First-principles data

K2TaNiAs2 [P-4m2, tetragonal] by r²SCAN+rVV10 => cell volume per atom 28.6 A^3/atom
Nb4SiS4 [I4/mcm, tetragonal] by r²SCAN => cell volume per atom 28.0 A^3/atom
Zr4Hg4C3 [P-3m1, trigonal] by r²SCAN => cell volume per atom 17.6 A^3/atom
CuBeGa2Si3BN8 [Pc, monoclinic] by HSE => cell volume per atom 9.2 A^3/atom
Rb4Y11ScHf8O36 [R-3m, rhombohedral] by r²SCAN+rVV10 => cell volume per atom 14.0 A^3/atom
ScAu2Ga [Amm2, orthorhombic] by r²SCAN => cell volume per atom 18.7 A^3/atom
Ni6SiTe2 [I4mm] by r²SCAN => cell volume per atom 14.1 A^3/atom
Sc2Zr10Ga4C7Br [R3m, rhombohedral] by r²SCAN => cell volume per atom 16.3 A^3/atom